First-principles data

DFT-PBEsol predicts that AlGeSiO6 in P2 (+1.6% biaxial strain in (001), no Poisson relaxation) has a density of states within about 0.2 eV of the Fermi energy of 0.739 states/eV per atom.

DFT-PBEsol predicts that Si7C3 in Imm2 (external pressure of 4 GPa) has a density of states within about 0.2 eV of the Fermi energy of 0.215 states/eV per atom.